When the (110) surface of Rh4PtGa5 in P4/mmm (4.1 Å film) is calculated with DFT-PBEsol, the work function is 4.87 eV. When a (110) film of HfAuAg (about 8 Å thick, with Cd for the outermost Ag) is calculated with DFT-r2SCAN, the work function is 4.39 eV. When a (10-10) slab of MgYAu2 in P63/mmc (8.0 Å thin film) is calculated with DFT-PBEsol, the work function is 3.88 eV. When a (100) slab of CaIr2SiGe in I4mm (6.2 Å thin film) is calculated with DFT-PBEsol, the work function is 4.43 eV. When a (001) slab of Au5Cu4Ga2 in C2/m (9.6 Å thin film) is calculated with r2SCAN-L, the work function is 4.57 eV. We ran GAM on a (100) slab of U2Co2Al in P4/mbm (3.5 Å thin film) (remark: doubtful) and found that its work function is 3.30 eV. We ran DFT-PBEsol on a (001) slab of Sc3Hf2N4 in C2/m (20.2 Å thin film) and found that its work function is 3.70 eV. When a slab model of the (100) surface of Zr4PtCu (ca. 10 Å thick) is calculated with DFT-PBEsol, the work function is 3.37 eV. We ran MVS on a (11-20) slab of Ba3Au in R-3m (13.8 Å thin film) and found that its work function is 2.35 eV. When a (100) slab of Zr2AuAl2 in P4/mbm (13.1 Å thin film) is calculated with DFT-PBEsol, the work function is 3.83 eV. When a (100) slab of VSiSb in P4/nmm (5.3 Å thin film) is calculated with DFT-PBEsol, the work function is 4.52 eV. When a slab model of the (100) surface of Fe4Pd4Ni5 (slab thickness of about 9 Å, indexed in the ordered cell, Fe atoms nearest the surface replaced with Pt) is calculated with DFT-PBEsol, the work function is 5.13 eV.